ZnO (P63mc), Na on Zn's site at the perfect basal screw dislocation, Burgers vector 1/3⟨11-20⟩, line along ⟨11-20⟩, core structure: shuffle set, in the middle of a six-membered ring, one defect per 12.9 Å of line
functional: DFT (r2SCAN)
dNN(Na), bulk, q = -1: 2.18 Å
Löwdin charge of Na in the bulk, charge state -1: 0.68 e